a learned potential, on a structure that it relaxed and DFT didn't predicts that Co2Y3Te2 in P-3m1 (partner: Mg(0001)) has a work of adhesion to Mg(0001) from a machine-learning potential (structure relaxed with the potential, not with DFT) of 1.42 J m⁻².

a learned potential, on a structure that it relaxed and DFT didn't predicts that LaBa2N2Br in P-3m1 (partner: Mg(0001)) has a work of adhesion to Mg(0001) from a machine-learning potential (structure relaxed with the potential, not with DFT) of 0.16 J m⁻².